DFT results

formula	symmetry	functional	result
cesium rubidium tin oxide CsRbSn2O3	R-3m	WC	hole mass (harmonic mean over directions) 0.228 m_e
Mg-Au compound MgAu3	I4/mmm	HISS	calculated band gap 0.00 eV